Simulation summary

DFT (LDA) run on Sc3GeTe2 (Fddd), (001) facet, film 18.0 angstroms in thickness (remark: doubtful: it includes the strain energy of another functional's geometry) finished: surface formation energy = 1.49 J/m2
MACE-MPA-0 (machine-learned potential) run on alpha-osmium tetraphosphide, (010) facet, film 4.7 angstroms in thickness finished: surface formation energy = 1.29 J/m2